HfSiC$_2$ [P6$_3$mc] / DFT-PBEsol / electron effective mass 0.31 electron masses
CsAuO [Cmcm] / DFT (r2SCAN) / electron effective mass 0.93 electron masses
NaGeP [P3m1] / r2SCAN-L / electron effective mass 0.28 electron masses
Al3GaPAsSb2 [Amm2] / TM / electron effective mass 0.13 electron masses
AgAlSTe [I212121] / DFT (r2SCAN) / electron effective mass 0.22 electron masses
YLuNb$_2$O$_8$ [Cm] / AM05 / electron effective mass 1.17 electron masses
RbCdYBrCl$_5$ [P1] / DFT-PBEsol / electron effective mass 0.67 electron masses
CsGeTeS$_2$ [P1] / hybrid DFT (HSE06) / electron effective mass 0.67 electron masses
Ba$_3$Se$_2$Te [P-3m1] / DFT (LDA) / electron effective mass 0.37 electron masses
CsInS$_2$ [I-4m2] / mBJ / electron effective mass 0.36 electron masses
Li$_2$CdSnSe$_2$Te$_2$ [C2] / DFT (r2SCAN) / electron effective mass 0.19 electron masses
SrPdH4 [Immm] / hybrid DFT (HSE06) (remark: doubtful) / electron effective mass 0.48 electron masses
TeAsCl [P6$_3$mc] / r2SCAN+D3(BJ) / electron effective mass 0.21 electron masses
Cs2PoI6 [I4/m] / vdW-DF / electron effective mass 0.41 electron masses
ordered Cs$_{0.5}$K$_{0.5}$Br [R-3m] / DFT (LDA) / electron effective mass 0.34 electron masses
LiCaP [P-62m] / optB88-vdW / electron effective mass 0.38 electron masses
Ba$_2$Y$_2$AgAuSe$_2$Te$_4$ [Amm2] / DFT (r2SCAN) / electron effective mass 0.57 electron masses
ScBiS3 [P21/m] / DFT (r2SCAN) / electron effective mass 0.70 electron masses
K$_4$CdP$_2$ [R-3m] / DFT (LDA) / electron effective mass 0.26 electron masses
BaSrCd$_2$F$_8$ [Cm] / DFT (r2SCAN) / electron effective mass 0.60 electron masses
Rb$_6$Cl$_2$I$_3$Br [C2] / DFT (r2SCAN) / electron effective mass 0.38 electron masses
YInS$_3$ [R3c] / DFT-PBEsol / electron effective mass 0.44 electron masses
BaBi$_2$Se$_4$ [R-3m] / rVV10 / electron effective mass 0.16 electron masses
LaTeCl [P6$_3$mc] / LDA (VWN) / electron effective mass 1.35 electron masses